First-principles data

HSE06+D3(BJ) run on 6R-TaS2 (space group R3m), Ge substituting for S (site 3 of 4), 1 in 16 finished: substitution energy = 3.40 eV
LDA run on InGaSeS (space group Ima2, no. 46) (remark: doubtful: it includes the strain energy of another functional's geometry) finished: formation energy = -0.50 eV/atom
PBEsol run on In5GaAs4Sb2 (space group Pmm2, no. 25), neutral point defect V_In (site 1 of 5), 24-atom cell, μ_i = μ_i(pure element) (remark: doubtful) finished: formation energy = 3.30 eV
HSE06 run on ZrTa2Nb3 (space group P4/mmm, no. 123), (110) surface plane, 9.3 Å slab finished: calculated band gap = 0.00 eV
r²SCAN+D3(BJ) run on HfZrTaS6 (space group P312, no. 149), neutral point defect Zr_i, periodic cell with 27 atoms finished: density of states within about 0.4 eV of the Fermi level = 0.398 states/eV per atom
r²SCAN+SOC run on Sr2Au3Ag (space group Cm, no. 8), (010) surface plane, 7.1 Å slab (remark: doubtful: it includes the strain energy of another functional's geometry) finished: surface energy = 0.85 J/m2
optB86b-vdW run on Zr10Ta2AsN11 (space group P1, no. 1) finished: density of states within about 0.4 eV of the Fermi level = 0.343 states/eV per atom
MACE-MPA-0 (machine-learned potential) run on Ti4SnN2O (space group Amm2, no. 38) finished: volume = 11.9 Å³/atom
PBEsol run on LaScC (space group Pmmn, no. 59) (remark: without LO-TO splitting) finished: highest zone-center phonon frequency = 442 cm-1
MACE-MPA-0 (machine-learned potential) run on Hf4CoP (space group P4/mcc, no. 124), (101) surface plane, 4.0 Å slab finished: surface energy = 1.78 J/m2
HSE06 run on WPt5Zn4 (space group P4/mmm, no. 123), (101) surface plane, 8.3 Å slab finished: density of states within about 0.2 eV of the Fermi level = 0.314 states/eV per atom
PBEsol run on FeCo3Ni8 (space group P-31m, no. 162) finished: bulk modulus = 232 GPa
HSE06 run on MgP4 (space group P2_1/c, no. 14) finished: onset of strong absorption (10 per μm) = 2.992 eV, reflectance at 589 nm = 27.64 %, refractive index at 589 nm = 3.215, extinction coefficient at 589 nm = 0.071, refractive index at 193 nm = 2.580, extinction coefficient at 193 nm = 2.406
r²SCAN+SOC run on HfTi4C5 (space group I4/m, no. 87), point defect Ta_Ti, on 1 of 12 sublattice sites finished: density of states within about 0.4 eV of the Fermi level = 0.159 states/eV per atom
HSE06+D3(BJ) run on Pt2Te2Se5S3 (space group P1) finished: volume = 22.0 Å³/atom
r2SCAN run on Mg3ZnHgSTe4 (space group Cm, no. 8) finished: formation energy = -0.80 eV/atom
PBEsol run on Sc5Ga2Te (space group Fmmm) finished: density of states within about 0.4 eV of the Fermi level = 1.232 states/eV per atom
r2SCAN run on MgMoF5 (space group C2/c, no. 15), neutral point defect Mg_Mo, periodic cell with 28 atoms (remark: not the ground state) finished: mean outward shift of the defect site's first shell of neighbours = -0.036 Å, largest shift of a host atom = 0.328 Å
r2SCAN run on SrAl2S2Se2 (space group Cccm, no. 66) finished: hole mass (harmonic mean over directions) = 0.785 m_e, shear modulus (Hill average) = 22.92 GPa, Young's modulus (Hill average) = 57.06 GPa, Poisson's ratio (Hill average) = 0.245, longitudinal speed of sound in a polycrystal = 4.473 km/s, transverse speed of sound in a polycrystal = 2.601 km/s
OFR2 run on PbBi2Po4 (space group R-3m), neutral Pb-on-Bi antisite, 28-atom cell, from the pure elements (remark: doubtful: it includes the strain energy of another functional's geometry) finished: formation energy = 0.05 eV
HSE03 run on Sr2GaAl7 (space group P-4m2, no. 115) finished: density of states within about 0.4 eV of the Fermi level = 0.223 states/eV per atom
SCAN+rVV10 run on Hf8C5N3 (space group R-3m), neutral Hf vacancy (next to 4 C and 2 N), 32-atom cell finished: density of states within about 0.4 eV of the Fermi level = 0.144 states/eV per atom
PBEsol run on Fe2Co (space group P-6m2, no. 187), (11-20) surface plane, 7.3 Å slab (remark: doubtful: the cells may differ in a second way, such as a distortion that only some of them made, so their differences needn't come from the stated change) finished: mean distance to the nearest neighbour = 2.349 Å, distance between the film's outermost nuclei = 6.427 Å, shortest distance between two atoms = 2.316 Å
PBEsol run on La6AuAg2 (space group P-3m1, no. 164) finished: formation energy = -0.22 eV/atom
r2SCAN run on Rb2PoBr6 (space group Fm-3m, no. 225) finished: calculated band gap = 2.80 eV
HSE06 run on In3Te4 (space group P-43m, no. 215), point defect Bi_In, on 1 of 12 sublattice sites finished: substitution energy = 0.84 eV
r2SCAN run on Ag4Cu (space group Cmcm, no. 63), (001) surface plane, 8.0 Å slab finished: work function = 4.12 eV
rVV10 run on Nb2Mo3Se10 (space group Cm), sheet, 1 layer finished: calculated smallest direct gap = 0.188 eV
TASK run on Ba2SeTe (space group P4/mmm), (110) surface, 16.9 Å film finished: ionization energy = 4.41 eV
PBEsol run on Fe2Co3Ge (space group P-3m1, no. 164) finished: lattice constant a = 3.974 Å, lattice constant c = 9.787 Å
AM05 run on Cu2SnS3 (space group Cmc2_1, no. 36), (100) surface plane, 5.7 Å slab finished: electron affinity = 4.47 eV
r2SCAN run on Cu2ZnSnSe2Te2 (space group Fmm2, no. 42), point defect Co_Cu, on 1 of 8 sublattice sites finished: density of states within about 0.4 eV of the Fermi level = 0.133 states/eV per atom, spin polarisation near the Fermi level = -15.57 %, net spin moment of the cell = 2.128 μB, largest spin moment on one atom = 1.949 μB